Calculated properties

Task: estimate the r2SCAN+rVV10 result for Ba12RhPt5 in C2/m.
Answer: N(E_F) including spin-orbit coupling 0.40 per eV per atom

Task: estimate the r2SCAN result for Mo1 Rh6 Ta1 in P-6m2.
Answer: N(E_F) including spin-orbit coupling 0.60 per eV per atom

Q: What does r2SCAN give for Ir4 Sc5 Zn1 in P4/mmm?
A: The N(E_F) including spin-orbit coupling is 0.20 per eV per atom and the cohesive energy E_c including the spin-orbit interaction is 5.69 eV/atom.

Q: What does r2SCAN give for Hf2Au6Ga in C2/m?
A: The N(E_F) including spin-orbit coupling is 0.26 per eV per atom.

Task: estimate the r2SCAN result for N3 Os1 Sr3 in Cmcm.
Answer: N(E_F) including spin-orbit coupling 0.16 per eV per atom

Task: estimate the r2SCAN result for Cd1 Na2 Sn1 in P6_3/mmc.
Answer: N(E_F) including spin-orbit coupling 0.06 per eV per atom

Q: What does r2SCAN give for Al3 Ba1 Pt1 in I4mm?
A: The N(E_F) including spin-orbit coupling is 0.48 per eV per atom.

Q: What does r2SCAN give for Ca1 Pt5 Sb2 in Immm?
A: The N(E_F) including spin-orbit coupling is 0.68 per eV per atom.